Computed values

## NH₃(ads) on Ir(111) at a preadsorbed hfac coverage of 1.9 nm⁻², 1.61 nm² cell, hfac: hexafluoroacetylacetonate
r2SCAN+rVV10//rev-vdW-DF2 results
remark: the same calculation in rev-vdW-DF2 missed its lab check on clean surfaces
adsorption energy ΔE_ads (exothermic negative): -1.71 eV

## SiO2 on the polar faces of GaN, Ga atom (bonded to 3 N at 1.93 to 1.94 Å; 1.9 Å from the defect's centre; 3.4 Å into the GaN from the interface at the Ga face (0001) of GaN) at an N vacancy (charge +1; 3.9 Å into the GaN from the interface at the Ga face (0001) of GaN) in a stack
HSE06 ΔSCF results
remark: atoms' shifts narrowly missed their lab check; one small model of the interface
ΔEB(Ga 2p) with respect to the mean EB inside the GaN without the defect: 0.49 eV

## AlN in the flat-layer P6_3/mmc-type hexagonal structure (planarity imposed), with In on 8.33% and Lu on 8.33% of cation sites, stress-free, one quasi-random Al40In4Lu4N48 cell
r²SCAN results
remark: not checked against measurements
energy difference from the wurtzite phase, E − E_wurtzite: 262.8 meV per formula unit

## hydroxylated β-Ga2O3(010), with 5.8 terminal OH and 5.8 bridging OH per nm², C atom (in C5H7O2; bonded to 3 H and C; 1.5 Å above the adsorbate-free surface's top heavy atom) of reacted acetylacetone (enol) (split into C5H7O2 (on Ga) and H (on O)), coverage 0.73 per nm²
r2SCAN ΔSCF on r2SCAN+rVV10 geometries results
remark: not checked against measurements; other products may be lower
C 1s binding energy shift relative to C bonded to 3 H and C in gas-phase Hacac (1.50 Å from its heavy neighbor): -0.97 eV
initial-state part of the C 1s shift (relative to C bonded to 3 H and C in gaseous Hacac, 1.50 Å from its heavy neighbour): 0.17 eV
final-state (screening) part of the C 1s shift (relative to C bonded to 3 H and C in gaseous Hacac, 1.50 Å from its heavy neighbour): -1.14 eV

## 2H-tungsten(IV) sulfide in P6₃/mmc, #194, C at the S position neighboring C at the S position (C_S–C_S), 2H polytype, at the measured lattice, charge -2, D3h symmetry, local vibrational mode: the 2nd highest of 5, shared by the defect's C and C, 2-fold degenerate
r²SCAN results
harmonic vibrational frequency: 725 cm⁻¹
wavenumber ν̃ in the harmonic approximation from the smaller displacement set of the XC functional comparison: 729 cm⁻¹
ω_harm (both defect ¹²C → ¹³C): 696 cm⁻¹

## bare Ti(0001), ordered monolayer of the phosphonic acid C4H11O3P (R-PO(OH)2 → RPO3H* + ½ H2, R = butyl), 3.37 molecules per nm², 1 per cell
optB88-vdW on rev-vdW-DF2 geometries results
remark: not checked against measurements; r2SCAN+rVV10's magnetism here may be an artefact; a packing that reacted further is lower, so the layer may not last; without spin, though the layer may be magnetic
SAM formation energy per molecule vs the unfunctionalized surface and gas-phase precursor (negative if exothermic): -4.41 eV

## wet-chemical Si-Ge bond oxidation in SiGe (Si(OH)₃-GeH₃ cluster) by aqueous H₂O₂ containing HCl, 3 further explicit waters, etchant at 1 mol/L, its parts already together, multistep oxidation
r2SCAN-D4/SMD//B3LYP-D4 results
remark: this method missed its lab check
G_rel of the reactant complex (RC) at 25 °C, with the infinitely separated reactants set to zero: 9.9 kJ/mol
first transition-state Gibbs energy referenced to infinitely separated reactants (silicon–oxygen bond formation and 2 hydrogen transfers, 25 °C): 50.9 kJ/mol
ΔG(INT) vs. separated reactants (adduct, 25 °C): 46.6 kJ/mol
G(TS2) − G(separated reactants) at 25 °C (TS2: Ge–O formation, Si–Ge and O–O cleavage, H transfer): 42.1 kJ/mol
ΔG(separated reactants → product complex) at 25 °C: -466.7 kJ/mol

## polar o-ZrO₂ co-doped on the cation sublattice with Ba (3.12%) and Mo (3.12%), stress-free, one quasi-random Zr30BaMoO64 cell
PBEsol results
remark: not checked against measurements; uncertain, as one strain is very soft
bulk modulus (Voigt–Reuss–Hill average): 178 GPa
Hill average of the shear modulus, μH: 91 GPa

## gas-phase oxidative addition Ir(hfac)(CO)2 + N2H4 → Ir(hfac)(NH2)2(CO)2, hfac: hexafluoroacetylacetonate
ωB97M-V//ωB97X-D3(BJ) results
remark: spin-contaminated
Eckart tunnelling factor κ at 100 °C for the highest TS: 1.4
Eckart tunnelling factor κ at 200 °C for the highest TS: 1.2
Eckart tunnelling factor κ at 300 °C for the highest TS: 1.1
Eckart tunnelling factor κ at 400 °C for the highest TS: 1.1

## In-Ga-Zn oxide (amorphous, 5:1:3 metal atomic ratio), O vacancy with one H 2.4 Å away (charge 0; as H on metal; the missing O was bonded to 2 In, 1 Ga and 1 Zn; the metals nearest to the vacant site are In at 2.0 Å, In at 2.0 Å, In at 2.6 Å, In at 3.3 Å and Ga at 3.5 Å)
r²SCAN results
remark: not checked against measurements; a learned potential made the glass; the structure isn't a minimum in HSE06; it may ionize in a larger cell; this form is never the stable one in HSE06
square root of the second central moment of the full EPR spectrum due to In, Ga and H hyperfine interactions: 306.0 mT
overall ESR hyperfine broadening from In, Ga and H nuclei (standard deviation σ, single dominant nucleus excluded): 99.6 mT
spin PR (fraction of the ~170-atom supercell): 0.077

## am-HfO₂ with a surface F concentration of 6.7 at./nm², surface Hf atom (bonded to 5 O and F, and to F of the adsorbate; 3.3 Å below the adsorbate-free surface's top heavy atom) beside intact adsorbed MoF6, coverage 0.84 per nm²
r2SCAN+rVV10 results
remark: one small patch, and a learned potential made the glass; the surface is metastable, as it has a lower form; a bond of the surface opens
minimum Hf–O bond length: 1.99 angstrom
longest Hf–O bond: 2.31 angstrom
bond distance R(Hf–F): 2.18 angstrom
Hf–F bond length to the adsorbate: 2.14 angstrom

## diamond cubic Si in Fd-3m, Al on Si's site next to Zn on Si's site, net spin 1 μB at charge 0 and 0 μB at charge -1
HSE06 results
remark: such barriers missed their lab check, and real ones can be far lower
Marcus barrier height for hole trapping at the defect with charge -1: 0.08 eV